{"compound": "polar o-ZrO₂ with 3.12% of the cations replaced by Ca and 1.56% of the O sites left vacant as compensation", "system": "(001) film, equibiaxial strain -1%, one SQS realization (Zr₃₁CaO₆₃), lowest unconstrained path found for polarization switching in 32 f.u.", "method": "GGA-PBEsol", "remark": "not checked against measurements", "polarization switching barrier [meV per formula unit]": 26.0}
{"compound": "[Co(OH)₂(H₂O)₄]+ (solvent: water)", "system": "singlet state, octahedral geometry", "method": "ωB97M-V/SMD//B3LYP-D4 with no outer waters", "Co–OH Wiberg bond index": 0.57, "lowest Co–OH2 Wiberg bond index": 0.23, "largest Wiberg index between cobalt and any aqua ligand": 0.32}